Simulation summary

According to r2SCAN+rVV10, Ca2ZnAsN in P21/m has a shear modulus of 43 GPa and an elastic modulus of 106 GPa.